DFT results

DFT-r2SCAN predicts that a nitrogen interstitial defect (Nᵢ) in Ti₆GaC (R3̄, No. 148) has a binding energy of one added N atom of 3.10 eV, a volume that one added N atom takes up of 4.4 Å³ and a change of the cell's net moment with one N atom added of -6.88 μB.